First-principles data

Mo1 Se3 Ta1 Te1, nanosheet by PBEsol => mixing energy relative to isostructural TaMoTe4 and TaMoSe4 sheets -4.246 meV/atom